Simulation summary

Q: What does HSE06 give for IrIn₅ (space group Pmma, No. 51)?
A: The density of states within about 0.4 eV of the Fermi level is 0.296 states/eV per atom.

Q: What does r2SCAN+rVV10 give for the (100) surface of Ag2AlBO4 (space group I-4) (12.0 Å film)?
A: The ionization energy is 5.71 eV.